uncovered W(110) vs. NH2/NH-terminated amorphous Si3N4 (4.3 and 4.3 per nm² respectively), initial uptake of Mo(CO)6 after the inhibitor iodoethane (100 Pa; a layer with a one-molecule gap in each cell wherever it stays), precursor supplied at 10 Pa; transition-state theory on rev-vdW-DF2//r2SCAN+rVV10 (no better than guessing on published processes) (remark: this method missed its lab check on sticking probabilities; first steps on ideal surfaces, not a film's selectivity; one patch of a glass that a learned potential made; the slab has a lower form; this approach missed its lab check on selectivity; uptake on W(110) may be too high); log10 of the uptake rate ratio of W(110) to Si3N4 at 150 °C 13.2; log10 of the uptake rate ratio of W(110) to Si3N4 at 250 °C 11.5; log10 of the uptake rate ratio of W(110) to Si3N4 at 350 °C 10.3